First-principles data

## BiSb3SeTe5 [Cm], neutral Se-on-Te antisite (site 2 of 5), 30-atom cell, from the pure elements
PBE+D3(BJ) results
ΔE_f: -0.16 eV

## Si4Sn3Ge [Pm]
GFN1-xTB (tight binding) results
volume: 25.8 Å³ per atom

## LiBeAs [P4/nmm]
LDA results
computed minimum direct energy gap: 1.283 eV

## tetragonal Ba122 [I4/mmm], (101) face, 3.7 Å film
PBEsol results
remark: doubtful
average nearest-neighbour interatomic distance: 2.435 Å
height difference between the highest and lowest nuclei in the film: 3.105 Å
shortest interatomic distance: 2.235 Å

## B2 HfCo, (110) face, 11.0 Å film
PBEsol results
remark: not the ground state
WF: 4.03 eV

## ordered Sn0.25Si0.5Ge0.25 [P3m1]
LDA results
volume: 23.2 Å³ per atom

## R-niobium pentoxide, (100) face, 12.9 Å film
PET-OMat-S (machine-learned potential) results
surface energy γ: 0.61 J m-2

## Y2Sc2Si3 [P-6m2]
PET-OMat-S (machine-learned potential) results
bulk modulus K: 61 GPa

## In6Te3Se2S [Cm]
SevenNet-l3i5+D3(BJ) (machine-learned potential) results
volume: 29.2 Å³ per atom

## MgZnO2 [P3m1], Cd substituting for Mg (site 1 of 2), 1 in 8
PBE results
substitution energy: 3.49 eV

## cotunnite (lead chloride) [Pnma], (010) face, 4.5 Å film
r2SCAN results
surface energy γ: 0.11 J m-2

## hexagonal antiperovskite Ba3NSb
PBEsol results
computed VBM–CBM gap: 0.80 eV